r2SCAN predicts that LaPrAl2O6 (I-42m) (plane: (0 0 1), along: 40 1 0) has a theoretical shear strength of 28.9 GPa and a shear strain γ at the maximum of the stress–strain curve of 21 %.